Cr1 S16 Se15 Y16 (Cm) by r2SCAN (remark: the magnetic order is undecided) → net magnetic moment μ 0.08 Bohr magnetons per atom